Calculated properties

delafossite YCuO2 (space group R-3m, No. 166) by r²SCAN → field gradient Vzz (Y) 11.8 ×10²¹ V/m², field gradient's asymmetry (Y) 0.00, field gradient Vzz (Cu) -9.03 ×10²¹ V/m², field gradient's asymmetry (Cu) 0.00, quadrupole coupling size (Cu) 48.0 MHz, highest NQR line (Cu) 24.0 MHz
C12H18Cl4N2 (space group P-1) by r2SCAN+rVV10 → electron density of states mass 7.9 m_e, effective density of conduction states at 300 K 5.5e+20 per cm³, distance to the next conduction band 0.00 eV, hole mass 5.8 m_e, hole density of states mass 7.4 m_e, effective density of valence states at 300 K 5.1e+20 per cm³
Ag3SbTe4 (space group Pmn21) by r2SCAN+rVV10 → bulk modulus 42 GPa
C12H8N6O2S (space group C2/c, No. 15) by r2SCAN+rVV10 → distance to the next valence band 0.00 eV